r2SCAN meta-GGA predicts that Mn5Ga6 (C2/m) has a theoretical band gap Eg of 0.00 eV.
HSEsol predicts that orthorhombic TlPbBr3 (Cmcm, No. 63) has a theoretical smallest direct gap of 3.18 eV, a theoretical energy gap including spin-orbit interaction of 2.50 eV, a density ρ of 6.39 g/cm³ and an energy relative to the most stable decomposition products of 8 meV per atom.
Boltzmann equation in r2SCAN+rVV10 predicts that rhombohedral Sn4GeTe4Se (R3m, No. 160) has an average frequency-normalised phonon linewidth at 300 K (Boltzmann transport, r2SCAN) of 9.76 %.
HSEsol predicts that trigonal Bi2Ge2Se5 (P-3m1, No. 164) has a theoretical smallest direct gap of 0.74 eV, a density ρ of 6.95 g/cm³ and an energy relative to the most stable decomposition products of 32 meV per atom.
r2SCAN meta-GGA gives CuZn2AlSe4 (I-42m) a density ρ of 5.03 g/cm³, an energy relative to the most stable decomposition products of 0 meV per atom and an E_coh per atom of 3.37 eV per atom.
r2SCAN meta-GGA predicts that a (103)-oriented tetragonal PrNi2Sn2 surface (I4/mmm, No. 139) (spin-restricted) has an electron work function of 4.09 eV.
optB86b-vdW gives Pd3Se4 (R-3m) an enthalpy of formation of -0.26 eV per atom.
r2SCAN meta-GGA gives a (2-1-16)-oriented rhombohedral Mg2InSbO6 surface (R3, No. 146) (remark: may be polar) a surface energy γ of 1.68 J m-2.
PBEsol+DMFT at 600 K gives Sr2LuRuO6 (P21/c) (double counting: following, kelvin: 600) a minimum of the magnetic-ion character at the VBM and at the CBM (DMFT, 0 if gapless or if the gap is set by a wide band) of 51 %.
r2SCAN meta-GGA gives orthorhombic Sr4GaSi3 (Amm2, No. 38) a density ρ of 3.67 g/cm³, an energy relative to the most stable decomposition products of -8 meV per atom, an E_coh per atom of 3.56 eV per atom and an electronic density of states at the Fermi level N(EF) of 0.22 per eV per atom.
DD-r2SCANH gives wurtzite LiCl a difference between the lowest direct and fundamental band gaps (E_dir − Eg) in DD-r2SCANH of 0.00 eV.
r2SCAN+rVV10 predicts that Aurivillius-phase CaBi2Nb2O9 has a mean refractive index change per unit pressure of 9.21 10⁻³ per GPa, a maximum stress-optic constant C of 8.55 per TPa, a max. AOFM for longitudinal acoustic waves of 11.18 10⁻¹⁵ s³/kg and a largest Brillouin scattering figure of merit n⁷p²/ρv of 630 10⁻⁹ m² s/kg.